Computed values

Calculations on Ga2ScAlO6 (P1) with MACE-MPA-0 (machine-learned potential) yield a bulk modulus B_0 of 142 GPa.